Calculated properties

ScPdAgZn (F-43m) / r²SCAN / density 8.140 g/cm³ / mean distance to the nearest neighbour 2.781 Å / lattice constant a 6.422 Å / mean distance from the Ag site to its 8 nearest neighbours 2.781 Å
In5GaSb6 (P-4m2, no. 115) / r²SCAN / density 5.560 g/cm³ / mean distance to the nearest neighbour 2.801 Å / lattice constant a 4.596 Å / lattice constant c 19.43 Å / mean distance from the Sb site to its 4 nearest neighbours 2.812 Å
MgCd2Zn3Se6 (P3m1, no. 156) / r²SCAN / density 5.031 g/cm³ / mean distance to the nearest neighbour 2.512 Å / lattice constant a 4.138 Å / lattice constant c 20.46 Å / mean distance from the Se site to its 4 nearest neighbours 2.544 Å
CsScS2O8 (P-3m1, no. 164) / r²SCAN / density 2.989 g/cm³ / mean distance to the nearest neighbour 1.666 Å / lattice constant a 5.288 Å / lattice constant c 8.489 Å / mean distance from the Cs site to its 12 nearest neighbours 3.331 Å [experimental value: CsScS2O8 (trigonal, anhydrous alum type, P321): density 3.065 g/cm³ (293 K, pycnometry)]
CsLiCl2 (P4/nmm) / r²SCAN / density 3.082 g/cm³ / mean distance to the nearest neighbour 2.678 Å / lattice constant a 4.900 Å / lattice constant c 9.458 Å / mean distance from the Li site to its 5 nearest neighbours 2.522 Å
Sc4HfTiCo6 (I4/mmm, no. 139) / r²SCAN (remark: doubtful) / density 6.921 g/cm³ / mean distance to the nearest neighbour 2.669 Å / lattice constant a 4.403 Å / lattice constant c 18.81 Å / mean distance from the Ti site to its 8 nearest neighbours 2.639 Å
La4Sc4SeS (C2/m, no. 12) / r²SCAN / density 5.008 g/cm³ / mean distance to the nearest neighbour 2.808 Å / lattice constant a 11.37 Å / lattice constant b 5.476 Å / lattice constant c 9.372 Å / β of the conventional cell 105.8 °
Mg4ZnO5 (I4/m, no. 87) / HSE / density 4.299 g/cm³ / mean distance to the nearest neighbour 2.093 Å / lattice constant a 6.669 Å / lattice constant c 4.214 Å / mean distance from the Mg site to its 6 nearest neighbours 2.103 Å
sphalerite-type CdTe, +2% [001] uniaxial strain / r²SCAN / density 5.630 g/cm³ / mean distance to the nearest neighbour 2.844 Å / shortest distance from Te to its first shell of neighbours 2.844 Å / longest distance from Te to its first shell of neighbours 2.844 Å / mean transverse strain -0.798 % [experimental value: unstrained CdTe (sphalerite, F-43m): density 5867 kg/m³]
SrNbO3 (R-3c, no. 167) / r²SCAN / density 5.793 g/cm³ / mean distance to the nearest neighbour 2.152 Å / lattice constant a 5.711 Å / lattice constant c 13.91 Å / shortest distance from Nb to another atom 2.025 Å
CrPt5 (P-62m, no. 189) / GGA-PBEsol (remark: not the ground state) / density 19.38 g/cm³ / mean distance to the nearest neighbour 2.727 Å / lattice constant a 4.737 Å / lattice constant c 4.529 Å / mean distance from the Pt site to its 12 nearest neighbours 2.749 Å
Ti2NbGe6 (C222, no. 21) / r²SCAN / density 7.249 g/cm³ / mean distance to the nearest neighbour 2.662 Å / lattice constant a 4.938 Å / lattice constant b 8.538 Å / lattice constant c 6.784 Å / mean distance from the Nb site to its 10 nearest neighbours 2.787 Å
Y2Co4AlGa3 (Amm2, no. 38) / r²SCAN / density 6.778 g/cm³ / mean distance to the nearest neighbour 2.470 Å / lattice constant a 5.719 Å / lattice constant b 5.720 Å / lattice constant c 9.730 Å / mean distance from the Co site to its 4 nearest neighbours 2.321 Å
Ca4Cu4Sb3As (I4mm) / r²SCAN / density 5.352 g/cm³ / mean distance to the nearest neighbour 2.760 Å / lattice constant a 6.208 Å / lattice constant c 13.76 Å / mean distance from As to its 4 nearest neighbours 2.533 Å / mean distance from Sb to its 4 nearest neighbours 2.754 Å
Ti2SnO6 (Ima2, no. 46) / r²SCAN / density 3.128 g/cm³ / mean distance to the nearest neighbour 1.820 Å / lattice constant a 10.22 Å / lattice constant c 12.15 Å / mean distance from the Ti site to its 4 nearest neighbours 1.809 Å
Ac4N2Se3 (C2/m, no. 12) / GGA-PBEsol / density 7.907 g/cm³ / mean distance to the nearest neighbour 2.602 Å / lattice constant a 14.11 Å / lattice constant b 4.248 Å / lattice constant c 9.939 Å / β of the conventional cell 124.2 °